Formula  Symmetry  System  Theory  Result  observed
Sc₃AuN  #74  -  r2SCAN meta-GGA  net moment 0.00 μB per atom  -
cubic In₂Ge₂O₇  -  -  r²SCANh  electronic permittivity 4.06; lowest optical vibration at Γ 52 cm⁻¹; highest vibration at Γ, with the longitudinal shift 838 cm⁻¹  -
orthorhombic perovskite LaGaO₃  -  -  Boltzmann equation in r²SCAN  share of the lattice thermal conductivity that is tunnelling between modes at 300 K by the Boltzmann equation in r2SCAN 13.00 %; ratio of the best direction's lattice thermal conductivity to the worst's at 300 K by the Boltzmann equation in r2SCAN 1.39; lattice thermal conductivity in its worst direction at 300 K by the Boltzmann equation in r2SCAN 3.86 W/(m K); mean width of the phonons, as a share of their frequency, in r2SCAN at 300 K 3.0 %; mean lattice thermal conductivity at 300 K by the Boltzmann equation in r2SCAN 4.69 W/(m K)  -
Ti3Ir2In3  P-62m  -  r2SCAN meta-GGA  energy of formation -0.62 eV per atom  -
Zr8Al  I4/mmm  -  r2SCAN meta-GGA  density 6.25 g/cm³; energy above competing phases 47 meV/atom; cohesive energy 5.55 eV/atom; states at Fermi level 0.92 per eV per atom  -
Th  #225  -  r2SCAN meta-GGA  density 12.04 g/cm³; energy above competing phases -3 meV/atom; cohesive energy 5.94 eV/atom; states at Fermi level 1.16 per eV per atom  density 11.72 g/cm³ (α, face-centred cubic, 298 K), cohesive energy 5.926 eV per atom (0 K)
alpha-MoSi₂  #139  -  r²SCAN+rVV10  shear modulus 199 GPa; Young's modulus 460 GPa  shear modulus 164.8 GPa (tetragonal, about 95% dense, 5.991 g/cc), Young's modulus 407 GPa (ceramic, 5% porosity)
BiCu₃Mg₂O₆  #167  -  r2SCAN meta-GGA  energy of formation -1.50 eV per atom  -
Hf₂Sn  #194  (10-10) surface  r2SCAN meta-GGA  work function 3.76 eV  -
MgV₅O₁₀  #1  -  Boltzmann equation in r²SCAN+U  share of the lattice thermal conductivity that is tunnelling between modes at 300 K by the Boltzmann equation in r2SCAN+U 19.51 %; mean width of the phonons, as a share of their frequency, at 300 K by the Boltzmann equation in r2SCAN+U 4.17 %  -
kotulskite (PdTe)  P63/mmc  -  r2SCAN meta-GGA  yellowness b* 13; ratio of the second-greatest to the greatest of the three principal plasma energies 0.76; plasmonic quality −ε1/ε2 at 633 nm 1.15; contrast of the reflectance between polarisations at 633 nm 11 points  -
Sr₃W₂O₉  #167  -  r2SCAN meta-GGA  volume 13.3 Å³ per atom  -